## CuBaAsS4 (space group I-4, no. 82)
HSE06 results
electronic permittivity: 5.40
refractive index: 2.32
birefringence: 0.176
reflectance below the gap: 0.159
electronic polarisability: 26.2 Å³ per formula unit

## rutile GeO2 (space group P42/mnm), holes
HSE06 + spin-orbit coupling results
Seebeck coefficient at 900 K (doping 1e+18 per cm³): 683 μV/K
Seebeck coefficient at 900 K (doping 1e+19 per cm³): 486 μV/K
Seebeck coefficient at 900 K (doping 1e+20 per cm³): 291 μV/K
Seebeck coefficient at 900 K (doping 1e+21 per cm³): 127 μV/K

## CeRb2O3 (space group C2/m, no. 12)
r²SCAN results
vibrational free energy (50 K): 38 meV/atom
vibrational free energy (100 K): 34 meV/atom
vibrational free energy (200 K): 15 meV/atom
vibrational free energy (298 K): -13 meV/atom
vibrational free energy (600 K): -142 meV/atom
vibrational free energy (1000 K): -371 meV/atom

## tetragonal Mo5Si3 (space group I4/mcm), at 300 K
r²SCAN results
remark: metallic, and in good metals electrons carry most of the heat; the lattice part leaves out scattering by electrons, so may be too high
electronic thermal conductivity by Wiedemann Franz at 300 K: 17 W/(m K)
lattice thermal conductivity (a): 14 W/(m K)
lattice thermal conductivity (b): 14 W/(m K)
lattice thermal conductivity (c): 17 W/(m K)
experiment: thermal conductivity 21.8 W/(m K) (293 K), thermal conductivity 21.8 W/(m K) (293 K, 14.2% bound Si)

## Y2Ge2O7 (space group P43212)
HSE06 results
electronic permittivity: 3.33
refractive index: 1.82
birefringence: 0.012
reflectance below the gap: 0.085
electronic polarisability: 15.0 Å³ per formula unit
experiment: refractive index 1.84

## RuPrBa2O6 (space group Fm-3m, no. 225)
r²SCAN results
remark: has imaginary modes; without LO-TO splitting
top optical phonon: 775 cm-1

## Ga2CaP2 (space group P63/mmc, no. 194), at 300 K
r²SCAN results
median free path (heat carriers): 48 nm
median speed (heat carriers): 3.0 km/s
median lifetime (heat carriers): 16 ps

## MoWSe3S (space group P-6m2, no. 187)
r2SCAN+rVV10 results
energy of formation: -0.8 eV/atom

## NdCuW2O8 (space group P-1), holes
HSE06 results
Seebeck coefficient at 900 K (doping 1e+18 per cm³): 769 μV/K
Seebeck coefficient at 900 K (doping 1e+19 per cm³): 571 μV/K
Seebeck coefficient at 900 K (doping 1e+20 per cm³): 372 μV/K
Seebeck coefficient at 900 K (doping 1e+21 per cm³): 174 μV/K

## Zn3In2O6 (space group R3m)
r²SCAN results
static permittivity: 14

## SrO2 (space group Pnma, no. 62)
r²SCAN results
strongest infrared line: 258 cm-1
strongest infrared line's intensity: 308 km/mol
total infrared intensity: 765 km/mol
highest polar longitudinal frequency: 884 cm-1

## Ag2SiS3 (space group Cmc21, no. 36)
r²SCAN results
largest shear thickness coupling k2: 6.2 %
largest clamped film e31f: 0.35 C/m²
largest harvesting figure: 1.6 GPa